Calculations on AlSi3C3N [P3m1] with evGW0 from r²SCAN yield a least direct gap by evGW0 of 5.40 eV.
With r2SCAN, we obtain for ZnBe3Te4 [Pmn21] a density of 5.21 g/cm³, an energy above competing phases of 13 meV/atom and a cohesive energy of 3.22 eV/atom.
Calculations on TiVB₂C [No. 160] with r2SCAN yield a shear modulus of 231 GPa and a Young's modulus of 543 GPa.
With r2SCAN, we obtain for the (10-11) surface of Zr2CuN [P63/mmc] a surface energy of 1.41 J/m2.
With HSE06, we obtain for AgCuHgGeS4 [I-4] a formation energy of -0.36 eV/atom.
Calculations on (SF₆)(F₂) [No. 148] with r²SCAN+rVV10 yield a formation energy of -1.53 eV/atom.
Calculations on a (0001) slab of h-BN-type MgO with r2SCAN yield a surface energy of 0.96 J/m2. In the lab, MgO (Fm-3m) shows a mean surface energy of 1.04 J/m² (powder, heat of solution).
With r2SCAN, we obtain for LuHfC2 [R-3m] a formation energy of -0.67 eV/atom.